First-principles data

At the transition-state theory on PBEsol with r²SCAN+rVV10's prefactor level, a stepped Mo(110) surface with a single Ir adatom at a close-packed step (remark: the same calculation in r2SCAN+rVV10 missed its lab check on barriers) shows a single-path hop rate of a step-attached adatom along the step foot at 25 °C of 8.5 s⁻¹, a single-path hop rate of a step-attached adatom along the step foot at 100 °C of 1600 s⁻¹, a single-path hop rate of a step-attached adatom along the step foot at 250 °C of 650000 s⁻¹ and a single-path hop rate of a step-attached adatom along the step foot at 400 °C of 1.8e+07 s⁻¹.